r2SCAN predicts that NiB₄ (Cm, #8) has a wavelength at the reflectance minimum of 610 nm and a reflectance R(λ_dip) of 34 %.